formula  space group  case  theory  theoretical band-gap energy [eV]
Ir2Ni  #164  uniaxial [11-20] strain of +2%  PBEsol+DMFT  0.0
AsRhTi  #216  -  r²SCAN  1.0
BaCs2Mg2S4  #12  -  DD-RSH-CAM  4.6
B4Ga3P7  #119  at a pressure of 3 GPa  HLE16  1.2
FeNiPt2  #123  uniaxial [001] strain of -0.75%  PBEsol  0.0
InLaSc  #129  -  HISS  0.0
AlGa3In2P6  #1  -  HSE06  2.3
Nb4Rh4SbSn3  #215  lattice parameters set to Nb4Rh4Bi3Sb values  HSE06  0.0